Compound, Space group, Method, Energy of mixing from AgInSn and AuInSn in the F-43m structure [meV/atom]
AgAu₃In₄Sn₄, "P-43m, No. 215", GGA-PBEsol, 1.495